Computed values

tetragonal Fe<sub>2</sub>CoNi [P4/mmm], -3% biaxial strain in the (110) plane; MACE-MPA-0 (machine-learned potential); average volume per atom 11.2 A^3/atom
scheelite-type NaO4I [I41/a]; HSE06@PBE; computed bandgap energy 3.93 eV
trigonal Ru<sub>7</sub>Rh<sub>2</sub>Ni [P3m1], -3% biaxial strain in the (0001) plane; DFT (PBEsol); average volume per atom 12.6 A^3/atom
monoclinic GeTa<sub>2</sub>Se<sub>4</sub> [C2/m]; PET-OMat-S (machine-learned potential); average volume per atom 21.8 A^3/atom